[PBEsol] In8Te4Se3S, sheet: hole mass (harmonic mean over directions) = 0.211 m_e
[PBEsol] monoclinic Mg₃In₂GeO₈ in Cm, monoclinic: mean electron mass = 0.27 electron masses